## a-HfO₂ (6.7 OH/nm²), O atom (bonded to C, and to 2 Hf of the surface) of intact adsorbed butanal, 0.84 nm⁻² coverage
HSE06 ΔSCF on r²SCAN+rVV10 geometries results
remark: not checked against measurements; one small patch, and a learned potential made the glass; a bond of the surface opens
core-level O 1s binding-energy shift (relative to O bonded to C in gaseous butanal): -2.31 eV

## amorphous HfO₂/amorphous Al₂O₃ heterostructure, O atom (bonded to 3 Al at 1.84 to 1.92 Å and 1 Hf at 2.53 Å; 1.3 Å into the amorphous Al2O3 from the interface) in a stack
HSE06 ΔSCF results
remark: atoms' shifts narrowly missed their lab check; one small model of the interface; the band offset between the layers probably has the wrong sign
O 1s core-electron binding energy shift (ΔCEBE), with the a-HfO₂ interior average set to zero: 0.83 eV

## bare Cu(111) slab, O atom (in Cl3MoO; bonded to Mo) of the adsorbed product of the step MoOCl4 → MoOCl3* + Cl*, 1.14 nm⁻² coverage
r²SCAN ΔSCF on r²SCAN+rVV10 geometries results
remark: not checked against measurements; may be in another magnetic state; the product may have lower forms
ΔEB(O 1s) relative to Mo-bonded O in MoOCl₄ gas with the surface's pre-adsorption work function added: -4.56 eV
initial-state term of ΔEB(O 1s) relative to O attached to Mo in MoOCl₄ gas, after adding the work function Φ of the adsorbate-free surface: -1.72 eV
final-state effect on the O 1s core-electron binding energy shift from O bonded to Mo in gaseous MoOCl₄, with energy scales aligned by adding the adsorbate-free surface's work function: -2.84 eV

## HfZrO₄ (space group Pc, #7), Ge-for-Hf substitution, polar orthorhombic phase, Hf and Zr in alternate (001) planes, charge 0, atom: O with 1 Hf at 2.01 Å and 2 Zr at 2.01 to 2.13 Å, 2.8 Å from the defect
PBEsol ΔSCF on r²SCAN geometries results
remark: such values missed their lab check
oxygen 1s core-electron binding energy minus its value at the same site in the defect-free lattice: -0.54 eV
O 1s core-level shift with respect to the site-averaged pristine bulk value: -0.31 eV

## amorphous In-Ga-Zn-O (In:Ga:Zn = 1:3:6), O atom (of a hydroxyl; neighbours Zn at 1.92 Å (which has 3 O), Zn at 2.04 Å (5 O); H at 0.990 Å; 0.99 Å from the defect) at an O vacancy holding two H (charge +2; as one H on metal and a hydroxyl; the missing O was bonded to 1 In, 1 Ga and 2 Zn; nearest metals Ga at 1.9 Å, Zn at 2.0 Å, Zn at 2.2 Å, In at 3.1 Å and Ga at 3.5 Å)
LAK ΔSCF on r²SCAN geometries results
remark: a learned potential made the glass; without the cell's charged background, about 0.2 eV higher per unit of positive charge
O 1s core-level shift (CLS) from the mean O binding energy in the pristine film: 1.14 eV

## a-HfO₂ between two TiN(001) contacts, O atom (bonded to 2 Hf at 1.99 to 2.11 Å and 1 Ti at 2.11 Å; 2.1 Å into the amorphous HfO2 from the electrode's outer plane) in a stack
LAK ΔSCF on r²SCAN geometries results
remark: atoms' shifts narrowly missed their lab check; one small model of the interface; the stack has a lower, rebuilt form; the shift's zero is unsure by a few tenths of an eV
core-level shift (CLS) of O 1s from its mean binding energy in amorphous HfO₂ between 3 and 5.5 Å from the metal: -0.67 eV

## amorphous In-Ga oxide (In:Ga = 1:2), O atom (of those within 4 Å) whose 1s level changes most at an O vacancy holding one H (charge -1; with two electrons trapped on metals)
LAK ΔSCF on r²SCAN geometries results
remark: not checked against measurements; a learned potential made the glass; without the cell's charged background, about 0.2 eV higher per unit of positive charge; some sites may ionize in a larger cell; most sites are probably less stable than at charge +1
O 1s core-level shift (CLS) averaged over 5 sites and referenced to the mean O binding energy in the defect-free film: -0.40 eV
minimum ΔEB(O 1s) over 5 sites, referenced to the mean for O in the defect-free film: -1.13 eV
O 1s core-level shift (CLS) from the mean O 1s BE of the defect-free film, maximum across 5 sites: 0.06 eV

## amorphous Ga2O3, O atom (of a hydroxyl; neighbours Ga at 1.84 Å (which has 4 O), Ga at 1.87 Å (5 O); H at 1.006 Å; 1.01 Å from the defect) at interstitial H (charge +1; as a hydroxyl; nearest metals Ga at 2.3 Å, Ga at 2.4 Å, Ga at 2.4 Å, Ga at 2.8 Å and Ga at 3.0 Å)
HSE06 ΔSCF on r²SCAN geometries results
remark: a learned potential made the glass; without the cell's charged background, about 0.2 eV higher per unit of positive charge
O 1s core-level shift (CLS) from the mean O binding energy in the pristine film: 1.43 eV